Simulation summary

We ran RPA+ on r²SCAN's orbitals on Ni migration by the interstitial mechanism in Y3Al5O12 (garnet, charge 0) (remark: this method missed its lab check) and found that its migration barrier (in all three dimensions) is 0.70 eV.
We ran DFT-HSE06 on Ca migration by the interstitial mechanism in SiC (P63mc) (4H, charge +2) and found that its migration barrier (within the (0 0 1) plane) is 2.74 eV.
When Se vacancy diffusion in B1 ScSe (path: the easiest) is calculated with r²SCAN on a learned potential's paths, the migration barrier is 1.39 eV.
We ran HSE06 on a learned potential's paths on Mg vacancy diffusion in layered hexagonal MgMoN₂ (ion charge: 2, path: the easiest) and found that its migration barrier is 2.07 eV.
We ran RPA+ on r²SCAN's orbitals on Ni migration by the interstitial mechanism in BAs (zinc-blende, charge 0) (remark: this method missed its lab check) and found that its migration barrier (in all three dimensions) is 1.05 eV.
We ran DFT-HSE06 on Ta migration by the interstitial mechanism in Ga2O3 (C2/m) (β-phase, charge +3) (remark: In r2SCAN a form with the displaced host atom further from the guest, or the host further rearranged, lies up to 0.5 eV below the lowest compact form) and found that its migration barrier (along [0 0 1]) is 1.32 eV.
We ran DFT-HSE06 on interstitial Mg diffusion in InP (charge state +2) and found that its migration barrier (in all three dimensions) is 1.02 eV.
When Mg-vacancy-assisted migration of Mg-site Cd in MgO (charge state -2) is calculated with RPA+ on r²SCAN's orbitals (remark: this method missed its lab check), the migration barrier (in all three dimensions) is 2.07 eV.